Simulation summary

compound & system & functional & remark & ΔE of the final state (reference: passivated site alone at q = 0 and free HCl) [eV] \\
\hline
Si dangling bond (back-bonded to two Ge and one O) near the HfO2/SiO2/Si0.75Ge0.25(001) interface with Si0.75Ge0.25 strained to Si & 0.4 Å into the Si0.75Ge0.25 from interface 4, the lower (001) face of Si0.75Ge0.25 against SiO2, total charge 0, reaction: among the atoms of Si-H + HCl, a step that breaks Si-H, O-H and Hf-Cl and forms Si-Cl and H-H & r2SCAN+rVV10 & one path at one site in one model; the products have a lower arrangement; not checked against measurements & -0.80 \\
a Si dangling bond (backed by two Si and one O) near the interface of HfO2/SiO2 on Si(001) & 0.6 Å into the Si from interface 1, the upper (001) face of Si against SiO2, total charge 0, reaction: Si-H + HCl → Si-Cl + H2 & r2SCAN+rVV10 & one path at one site in one model; the products have a lower arrangement; not checked against measurements & -0.35 \\
silicon dangling bond with three oxygen back bonds near the interface between SiO2 and the polar surfaces of 4H-SiC & 4.6 Å into the amorphous SiO2 from interface 1, the Si face, (0001), of 4H-SiC against SiO2, total charge 0, reaction: Si-H + HCl → Si-Cl + H2 & r2SCAN meta-GGA & one path at one site in one model; the products have a lower arrangement; not checked against measurements & -0.53 \\